At the DFT-r2SCAN level, an Au_{Cd} center (site 1 of 3) in Cd3HgSe4 in No. 6 (substituted fraction x = 1/12) shows a lattice constant a of 7.096 angstrom, a cell length b of 4.337 angstrom, a unit-cell parameter c of 7.489 angstrom, a mean dopant–neighbour distance over the 4 closest atoms of 2.592 angstrom and a ΔV_atom/V_atom of -0.794 %.
According to DFT-r2SCAN, a Pb_{Ag} center (8-fold site) in Rb2Ag4S3 in No. 12 (6.25% Pb doping) has a lattice constant a of 18.30 angstrom, a cell length b of 4.279 angstrom, a unit-cell parameter c of 12.10 angstrom, a mean dopant–neighbour distance over the 8 closest atoms of 3.035 angstrom and a ΔV_atom/V_atom of 2.852 %.
According to DFT-r2SCAN, Pt3Ag in I4/mmm has a lattice constant a of 3.965 angstrom and a unit-cell parameter c of 7.958 angstrom.
At the DFT-PBEsol level, a (100) surface slab of HfWTi2O8 (approximately 10 Å in thickness, {100}-oriented with respect to the parent tetragonal axes) shows a lattice constant a of 6.026 angstrom, a cell length b of 6.717 angstrom, a ⟨dNN⟩ of 1.903 angstrom and a separation of the outermost nuclei along the surface normal of 9.228 angstrom.